{"formula": "Pd4Cu3Ga2", "case": "slab cut parallel to the (10-10) plane, film thickness ~7 Å, plane indexed on the ordered lattice, Ag replacing the outermost Cu atoms", "xc": "DFT-PBEsol", "mean nearest-neighbor separation [Å]": 2.509, "vertical distance between the top and bottom atoms [Å]": 6.234, "nearest-neighbour separation between a substitutional atom and the host film [Å]": 2.587}
{"formula": "Pd5CuSe8", "sg": "I-4m2", "case": "neutral C interstitial (C(i)), cell size N_atoms = 28", "xc": "BEEF-vdW", "density of electronic states g(E) within roughly 0.4 eV on either side of the Fermi level [states/eV per atom]": 0.488}
{"formula": "TiPdP(001)", "sg": "Pnma", "case": "3.6 Å thick film", "xc": "MS-B86bl", "work function φ [eV]": 3.19}
{"formula": "TiTaMoIr(110)", "sg": "F-43m", "case": "6.6 Å thick film", "xc": "BEEF-vdW", "density of electronic states g(E) within roughly 0.2 eV on either side of the Fermi level [states/eV per atom]": 0.910}
{"formula": "Ni5SiAs", "sg": "P4/mmm", "case": "Ga substituting for As (Ga(As)), substituted fraction x = 1/4", "xc": "DFT-HSE06", "remark": "doubtful: it includes the strain energy of another functional's geometry", "substitutional energy [eV]": 0.17}
{"formula": "Ti5Te(100)", "sg": "Cmmm", "case": "4.0 Å thick film", "xc": "DFT-HSE06", "density of electronic states g(E) within roughly 0.2 eV on either side of the Fermi level [states/eV per atom]": 0.790}
{"formula": "tantalum tetratelluride", "sg": "C2/c", "case": "Zn substituting for Ta (Zn(Ta)), substituted fraction x = 1/6", "xc": "DFT-PBEsol", "remark": "doubtful", "substitutional energy [eV]": 1.93}
{"formula": "Cd2HgTe3", "sg": "Cm", "case": "neutral missing Cd atom (v(Cd)) (site 2 of 4), 36-site supercell, all Δμ = 0 relative to the elemental phases", "xc": "DFT-PBEsol", "formation energy E_f [eV]": 2.23}
{"formula": "SnGe2", "sg": "I41/amd", "case": "(001) surface, 18.0 Å film, hydrogen-capped", "xc": "DFT-PBEsol", "work function φ [eV]": 4.32}
{"formula": "TaTiMo2Al12", "sg": "Fmmm", "case": "Ge substituting for Al (Ge(Al)) (next to 8 Al and 4 Mo), substituted fraction x = 1/24", "xc": "DFT-r2SCAN", "length of lattice vector a [Å]": 7.633, "unit-cell edge length b [Å]": 7.602, "c lattice constant [Å]": 16.80, "⟨d⟩ from the doped site to its 12 NNs [Å]": 2.770, "change in average atomic volume [%]": 0.333}
{"formula": "Ni3Cu(010)", "sg": "C2/m", "case": "3.7 Å thick film", "xc": "DFT-PBEsol", "work function φ [eV]": 4.57}
{"formula": "Mg8Ag6Sn", "case": "slab cut parallel to the (10-11) plane, film thickness ~13 Å, plane indexed on the ordered lattice, Li replacing the outermost Ag atoms", "xc": "HSE12s", "calculated E_g [eV]": 0.00}
{"formula": "Cs4BeP2", "sg": "R-3m", "xc": "DFT-r2SCAN", "CBM effective mass [mₑ]": 0.38}
{"formula": "Sc2CrSbO8", "sg": "Cmmm", "xc": "DFT-PBEsol", "maximum local spin moment [μB]": 0.940}
{"formula": "zircon-type holmium vanadate", "xc": "HISS", "net magnetization [μB/atom]": 0.67}
{"formula": "ordered Cd0.5Hg0.5Te", "sg": "P21/c", "case": "two-dimensional crystal, number of layers: 1", "xc": "rVV10", "mean nearest-neighbor separation [Å]": 2.756, "vertical distance between the top and bottom atoms [Å]": 3.985, "length of lattice vector a [Å]": 6.388}
{"formula": "BaIn2Sb", "sg": "P4mm", "case": "Sn substituting for In (Sn(In)), substituted fraction x = 1/16", "xc": "vdW-DF3-opt2", "density of electronic states g(E) within roughly 0.4 eV on either side of the Fermi level [states/eV per atom]": 0.346}
{"formula": "YAlN2(010)", "sg": "Pna21", "case": "10.5 Å thick film", "xc": "DFT-HSE06", "calculated smallest direct gap [eV]": 3.011}
{"formula": "TaNb2Al9(100)", "sg": "C2/m", "case": "4.3 Å thick film", "xc": "DFT (LDA)", "work function φ [eV]": 4.12}
{"formula": "MgLaPdSi2", "sg": "I-4m2", "case": "(100) surface, 12.5 Å film", "xc": "DFT-r2SCAN", "E_surf [J/m^2]": 1.44}
{"formula": "BeZnS2", "sg": "Pmn21", "xc": "PET-OMat-S (machine-learned potential)", "bulk elastic modulus [GPa]": 78}
{"formula": "ScCu2O4", "sg": "I41/a", "case": "neutral Cu vacancy, 28-atom cell", "xc": "PBEsol+DMFT", "largest long-lived d-shell local moment in the paramagnetic state [μB]": 0.353, "maximum instantaneous local moment of a d shell [μB]": 0.848}
{"formula": "Ta2NbVN4", "sg": "P-6m2", "xc": "DFT-HSE06", "calculated highest occupied to lowest unoccupied eigenvalue gap [eV]": 0.000}
{"formula": "Ir4Co6AgRh", "sg": "Fmm2", "xc": "DFT-PBEsol", "density of electronic states g(E) within roughly 0.4 eV on either side of the Fermi level [states/eV per atom]": 1.320, "spin polarisation near the Fermi level [%]": -28.15, "maximum local spin moment [μB]": 1.688, "alloy formation enthalpy from the Pmm2 parent compounds Ir2Co3Ag and Ir2Co3Rh [meV/atom]": 17.93}